DFT results

CoNi in R-3m / rVV10 / net spin moment 1.15 μB per atom; vs observed: Co0.5Ni0.5 (alloy, fcc, Fm-3m): saturation moment per atom 1.173 μB (298 K)